At the r2SCAN on r2SCAN+rVV10 geometries level, a Ta atom (in Cl4Ta; bonded to 4 Cl, and to 2 Ru and 2 Al of the surface) of reacted TaCl5 (split into Cl4Ta (on Al and Ru) and Cl (on Al and Ru)) on RuAl(110) (clean surface) (coverage 1.00 per nm²) (remark: other products may be lower) shows a ground-state q$_{Bader}$(Ta) of 1.88 e, a final-state Bader charge of Ta, including the core-hole charge of 1.36 e and an increase in the adsorbate's Bader electron population with the core hole (an overestimate of the charge transfer) of 1.28. At the r2SCAN on r2SCAN+rVV10 geometries level, a surface Ta atom (bonded to 5 N, and to F of the adsorbate; 0.5 Å below the adsorbate-free surface's top heavy atom; one of 2 alike) beside reacted F2 (split into 2 × F (on Ta)) on bare cubic TaN(100), distorted (coverage 0.65 per nm²) (remark: the thin slab distorts; the surface is metastable, as it has a lower form; other products may be lower) shows a ground-state q$_{Bader}$(Ta) of 2.16 e and a final-state Bader charge of Ta, including the core-hole charge of 1.68 e.